Computed values

formula, case, theory, remark, result
bare W(110), "reaction MoCl5 → MoCl4* + Cl* at a full inhibitor layer of 1,2,4-triazole (bound by triazole → C2H3N3*; 2.7 per nm²), less one molecule per cell,, 1.48 nm² cell", r2SCAN+rVV10, not checked against measurements, "apparent activation energy relative to the separated reactants -6.57 eV; activation barrier from the adsorbed state 0.21 eV; ΔE_TS, inhibited minus uninhibited surface, each at its best site 0.19 eV; reaction energy before product desorption, relative to the separated reactants -6.62 eV"
a-Si3N4 with 4.3 NH2/nm² and 4.3 NH/nm², "reaction [C5HF6O2]* + MoCl5 → Cl* + [C5HF6O2]MoCl4 at a full inhibitor layer of hexafluoroacetylacetone (enol) (bound by Hhfac + NH2* → C5HO2F6* + NH3; 1.7 per nm²), less one molecule per cell,, 1.16 nm² cell", rev-vdW-DF2//r2SCAN+rVV10, not checked against measurements; a higher saddle may lie on the way; its edge-sharing tetrahedra may be unusually reactive; one patch of a glass that a learned potential made; other bonds change too; the slab has a lower form, apparent activation energy relative to the separated reactants 0.90 eV; activation barrier from the adsorbed state 1.98 eV